Within DD-r²SCAN, Ru<sub>Ga</sub> in gallium(III) nitride (GaN) (net spin 3 μB at charge 0 and 4 μB at charge -1, in a metastable form at charge 0) (remark: a lower electronic state was found; the spin is unsure) is found to have a mass-weighted displacement ΔQ between the charge states (0/-1) of 3.24 amu^½ Å and a largest displacement of an atom between the charge states (0/-1) of 0.24 Å. Within PBEsol on HSE06 geometries, Fe<sub>Ti</sub> in anatase (titania) (charge +2, spin 2, about Cs symmetry, nucleus: O with 1 Fe at 1.90 Å and 2 Ti at 2.16 to 2.33 Å, 1.9 Å from the atom with the most spin) (remark: a lower, rearranged state exists) is found to have an isotropic ¹⁷O hyperfine coupling a of -8.14 MHz, an axial ¹⁷O hyperfine coupling b (A∥ = a + 2b) of -23.0 MHz, a quadrupole coupling eQVzz/h of ¹⁷O of -7.20 MHz and a net spin on the atom (in its Voronoi cell) of 0.688 electrons. Within HSE06 on r²SCAN+rVV10 geometries, a free-standing (001) slab of monoclinic (P21/c) HfO<sub>2</sub> with 4 cation layers (in-plane lattice relaxed, with areas as cut, bare) (remark: not checked against measurements; the film left that phase as it relaxed, and what it became depends on the search) is found to have an excess energy per surface area (mean of both faces, relative to the crystal) of 1.002 J/m², an energy relative to the bulk monoclinic (P21/c) phase of 412.1 meV per cation and a magnitude of the difference between its faces' vacuum levels of 0.00 eV. The (V<sub>N</sub>–Si<sub>N</sub>) defect complex in beta-silicon nitride (space group P6<sub>3</sub>/m) (charge 0, on the N site with 3 Si at 1.73 Å and the N site with 3 Si at 1.73 to 1.74 Å) was studied in r²SCAN (remark: leaves out electrons in basins with no nucleus), where its Bader charge of N (mean over 2 atoms 3.0 Å from the defect's centre) equals -2.29 e, its Bader charge of Si (mean over 2 atoms 3.0 Å from the defect's centre) equals 1.90 e, its Bader charge of N (one atom 3.2 Å from the defect's centre) equals -2.28 e, its Bader charge of N (mean over 3 atoms 3.8 Å from the defect's centre) equals -2.31 e and its Bader charge of N (one atom 5.2 Å from the defect's centre) equals -2.31 e. Within r²SCAN, an O vacancy in amorphous In-Ga-Zn oxide (In:Ga:Zn = 4:1:1) (174-atom sample no. 1, Fermi level at the conduction band minimum, against ½O2) (remark: a learned potential made the glass; not checked against measurements) is found to have a formation energy at the most stable site (charge 0) of 2.65 eV. Within rev-vdW-DF2, the decomposition of surface-bound CH<sub>3</sub>CCH to surface-bound CH<sub>2</sub>CCH and hydrogen adatom on W(110) is found to have a C-H distance in the transition state (breaking bond) of 1.62 Å, a magnitude of the transition state's imaginary frequency (rigid slab) of 1000 cm-1, a net Bader charge on the adsorbate in the transition state of -1.39 e and a zero-point correction to the forward barrier of -0.16 eV. Within r²SCAN, an O atom (bonded to 3 In; 3.42 Å from the defect) at an O vacancy (charge 0; the missing O was bonded to 3 In and 1 Zn; nearest metals In at 1.7 Å, In at 1.9 Å, Zn at 2.2 Å, In at 2.7 Å and In at 3.5 Å) in non-crystalline In–Ga–Zn oxide with [In]:[Ga]:[Zn] = 5:1:3 (remark: not checked against measurements; a learned potential made the glass; with the core hole its sign may differ) is found to have an initial-state O 1s binding-energy shift (relative to its element's mean in the defect-free film) of -0.15 eV and an initial-state O 1s binding-energy shift (relative to the same atom without the defect) of -0.11 eV. polar Pca2₁ HfO<sub>2</sub> containing Nd on 12.5% of cation sites together with compensating O-site vacancies on 3.12% of O sites (stress-free, one quasi-random Hf28Nd4O62 cell) was studied in r²SCAN (remark: not checked against measurements; the polar phase is strongly distorted), where its mean optical permittivity equals 4.62. Within r²SCAN+rVV10, (cyclopentadienyl)tris(dimethylamido)hafnium adsorbed on amorphous MoO<sub>3</sub> with an OH density of 4.1 nm⁻², as a model of native Mo oxide (1.46 nm² cell) (remark: not checked against measurements; an electron probably moves on adsorption; one patch of a glass that a learned potential made) is found to have a molecular adsorption energy (negative if bound) of -1.52 eV. F in place of one Al atom 4.1 Å below the Al/Co-terminated CoAl(110) surface (F relaxes off the site) was studied in BEEF-vdW on rescaled rev-vdW-DF2 geometries (remark: the same calculation in rev-vdW-DF2 missed its lab check on pure metals), where its substitution energy (F taken from gaseous HF minus ½ H2, Al returned to solid Al) equals 5.36 eV. Within RPBE ΔSCF on r²SCAN+rVV10 geometries, a C atom (in C2H2; bonded to H and C, and to 3 Mo of the surface; one of 2 alike) of reacted C2H4 (split into C2H2 (on Mo) and 2 × H (on Mo)) on bare Mo(110) (coverage 0.89 per nm²) (remark: not checked against measurements; other products may be lower) is found to have a core-level C 1s binding-energy shift (relative to C bonded to 2 H and C in gaseous C2H4, after adding the adsorbate-free surface's work function) of -2.65 eV. The (Zn<sub>Si</sub>–Sb<sub>Si</sub>) defect complex in silicon (Si) (charge 0, spin 1/2, about Cs symmetry, nucleus: Si with 4 Si at 2.35 to 2.36 Å, 3.79 Å from the atom with the most spin, mean of 2 alike, the lower in isotropic coupling's size of 2 such) was studied in HSE06 (remark: probably depends on the cell's size; the isotropic part lacks core polarization), where its principal ²⁹Si hyperfine value (smallest in size) equals -2.40 MHz, its principal ²⁹Si hyperfine value (middle in size) equals -2.48 MHz and its principal ²⁹Si hyperfine value (largest in size) equals -9.77 MHz. polar Pca2₁ HfO<sub>2</sub> containing Al on 6.25% of cation sites together with compensating O-site vacancies on 1.56% of O sites ((001) film at 0% biaxial strain, one quasi-random Hf30Al2O63 cell, single domain, axis 1 the long one and 3 along the polarization as counted from fluorite) was studied in LDA (remark: not checked against measurements), where its elastic constant C11 equals 374 GPa, its elastic constant C22 equals 405 GPa, its elastic constant C33 equals 412 GPa, its elastic constant C23 equals 142 GPa, its elastic constant C13 equals 122 GPa and its elastic constant C12 equals 153 GPa. Within ωB97M-V//ωB97X-D3(BJ), gaseous SnF4(C2H4) (name: (ethylene)tetrafluorotin) is found to have a change in the cation's energy on relaxing from the neutral's geometry (the cation is in loosely held pieces) of -1.57 eV and a change in the anion's energy on relaxing from the neutral's geometry of -1.15 eV. Within HISS, an O vacancy near the interface of amorphous HfO2 on amorphous InGaZnO4 (4.3 Å into the amorphous HfO2 from interface 1, at a site bonded to 3 Hf) (remark: one site in one model; one charge is only metastable; a nearby site is lower; a lower state of another sort isn't counted; includes a wider rearrangement of the stack; a charge may be bound only by the small cell; a lower structure may be missing; the same calculation in HSE06 missed its lab check) is found to have a transition level above valence band of amorphous InGaZnO4 (+2/0) of 4.92 eV. Within r²SCAN, a Ga atom (bonded to 5 O at 1.90 to 1.97 Å) in non-crystalline In–Ga–Zn oxide with [In]:[Ga]:[Zn] = 2:2:1 (defect-free, quenched sample 3) (remark: such values missed their lab check; a learned potential made the glass) is found to have a quadrupole coupling C_Q of ⁷¹Ga of 13.8 MHz and a field-gradient asymmetry η of 0.38. Within r²SCAN+rVV10//rev-vdW-DF2, the (110) face of IrAl (space group Pm-3m) (remark: not checked against measurements) is found to have a surface energy of 2.31 J/m². Within PBEsol, random vacancies on the Re sublattice of Re<sub>2</sub>Al (space group I4/mmm) (6.2 per 100 lattice sites, or 9% of the Re sites) is found to have a root-mean-square displacement of the atoms from their lattice sites of 0.10 Å and a largest principal strain against the perfect crystal at equal volume (in any cell, uncertain by up to 2 points) of 2.2 %. Within r²SCAN-D4//ωB97X-D3(BJ), the NiO + Br⁺ + 2e⁻ channel in the electron ionization of gas-phase NiOBr (remark: not checked against measurements) is found to have a thermochemical threshold energy at 0 K of 15.03 eV. Within HSE06 on r²SCAN geometries, an O atom (bonded to 3 In and 1 Ga; 3.05 Å from the defect) at an O vacancy (charge 0; the missing O was bonded to 1 In, 1 Ga and 2 Zn; nearest metals Zn at 1.7 Å, Ga at 1.8 Å, Zn at 2.3 Å, In at 2.4 Å and Zn at 2.9 Å) in amorphous InGaZnO<sub>4</sub> cooled from the melt at 3 K/ps (remark: such values missed their lab check; a learned potential made the glass) is found to have a quadrupole coupling C_Q of ¹⁷O of -1.94 MHz. the B⁻ + SiH<sub>3</sub> channel in DEA to B(SiH<sub>3</sub>) in the gas phase was studied in PBE0-D3(BJ)//ωB97X-D3(BJ) (remark: not checked against measurements; a structure keeps a stray imaginary mode), where its thermochemical threshold energy at 0 K equals 2.00 eV. amorphous indium gallium zinc oxide (In:Ga:Zn = 5:1:6 in atomic ratio) with interstitial oxygen (at a site where it rests at charge 0 as a peroxide ion, with O bonded to Ga at 1.88 Å, In at 2.37 Å, and O bonded to Zn at 2.01 Å, Zn at 2.12 Å, In at 2.36 Å, Fermi level at the conduction band minimum, against ½O2) was studied in r²SCAN (remark: a learned potential made the glass; not checked against measurements, and a related check on crystals missed; a single hole may be bound too weakly; one site in one model; includes a lasting rearrangement of the glass), where its formation energy (charge -1) equals 0.11 eV. Within rev-vdW-DF2, SiH<sub>3</sub>F on the Co/Si-terminated (100) surface of CoSi (remark: this method missed its lab check on binding energies; some starts fell apart, so it may be short-lived) is found to have a harmonic free energy of adsorption at 10 Pa (200 °C) of -0.01 eV, a harmonic free energy of adsorption at 10 Pa (300 °C) of 0.23 eV and a harmonic free energy of adsorption at 10 Pa (400 °C) of 0.46 eV. Within HSE06 + Boltzmann transport with a constant mean free path, YPb<sub>3</sub> (space group Pm-3m) (r2SCAN structure) (remark: not checked against measurements) is found to have a transverse orbital magnetoresistance Δρ/ρ (averaged over three axes, with field times mean free path at 100 T nm) of 2.9 %, a transverse orbital magnetoresistance Δρ/ρ (averaged over three axes, with field times mean free path at 1000 T nm) of 51 %, a longitudinal orbital magnetoresistance Δρ/ρ (averaged over three axes, with field times mean free path at 100 T nm) of 2.1 % and a longitudinal orbital magnetoresistance Δρ/ρ (averaged over three axes, with field times mean free path at 1000 T nm) of 29 %. a vacant Si site near the interface between a SiO<sub>2</sub> overlayer and Si<sub>0.75</sub>Ge<sub>0.25</sub>(001) constrained to the in-plane lattice of Si (2.0 Å into the Si0.75Ge0.25 from interface 2, at a site bonded to 4 Si) was studied in HSE06 (remark: one site in one model; the carrier is trapped on other atoms nearby), where its net spin moment (charge state +1) equals 1 μB, its shortest distance across the vacancy, Si-Si (charge state +1) equals 2.32 Å and its largest Hirshfeld spin of one atom, on Si (charge state +1) equals 0.45 μB. Within HSE06 on r²SCAN geometries, a Zn atom (bonded to 4 O; to 5 O without the defect; 2.93 Å from the defect) at interstitial H (charge -1; as H on metal; nearest metals In at 1.8 Å, Zn at 1.9 Å, In at 2.5 Å, In at 2.8 Å and Zn at 2.8 Å) in amorphous In-Zn-O with In:Zn = 1:1 (remark: such values missed their lab check; a learned potential made the glass; usually not the lowest form at this charge) is found to have a quadrupole coupling C_Q of ⁶⁷Zn of 18.8 MHz. B<sub>Si</sub> in quartz (silicon dioxide) (space group P3<sub>2</sub>21) (charge -1, C2 symmetry, local vibrational mode: the 2nd highest of 2, in a phonon gap) was studied in PBEsol at r²SCAN's lattice (remark: its lab check passed, but had no case like this; may lie within the host's longitudinal optical band), where its harmonic wavenumber equals 884 cm-1. Within scalar-relativistic r²SCAN, a pair of neutral Ga and Pb atoms in vacuum (lowest electronic state found, spin-unrestricted) is found to have a net number of unpaired spins (0.9 Å apart) of 1, a net number of unpaired spins (1 Å apart) of 1, a net number of unpaired spins (1.1 Å apart) of 1, a net number of unpaired spins (1.2 Å apart) of 1, a net number of unpaired spins (1.3 Å apart) of 1 and a net number of unpaired spins (1.4 Å apart) of 1. the gas-phase reaction HfCpCl3 + HOSiH2OSiH2OH → Hf(OSiH2OSiH2OH)CpCl2 + HCl (second reactant: a molecular model of a pair of neighbouring silanols; surface modeled: silica) was studied in PW6B95-D3(BJ)//ωB97X-D3(BJ) (remark: not checked against measurements), where its reaction enthalpy at 298 K equals -20.2 kJ/mol. AuCu3-type MgPd<sub>3</sub> was studied in r²SCAN (remark: not checked against measurements), where its Fermi surface area summed over both spins equals 37.1 Å⁻², its mean Fermi velocity equals 6.22 ×10⁵ m/s and its density of states at the Fermi level equals 0.909 states/(eV atom). Within ωB97X-D3(BJ), gaseous Si(NMe2)2(OH) (name: bis(dimethylamido)(hydroxo)silicon) is found to have a Hirshfeld charge on the Si atom of 0.34 e, a least positive Hirshfeld charge on one dimethylamido ligand of -0.11 e, a most positive Hirshfeld charge on one dimethylamido ligand of -0.07 e, a Hirshfeld charge on the hydroxo ligand of -0.16 e, a Hirshfeld spin population on the Si atom of 0.67 and a lowest Hirshfeld spin population on one dimethylamido ligand of 0.11. the fcc Ir(111) / 1 atomic plane of hcp Ru(0001) / fcc Ir(111) junction (listed from the bottom up, strained by up to 0.4%, close-packed rows parallel, the two leads twinned) was studied in r²SCAN (remark: an idealized interface), where its interlayer spacing (between the lower Ir and the Ru) equals 2.16 Å and its shortest Ir-Ru distance (between the lower Ir and the Ru) equals 2.67 Å.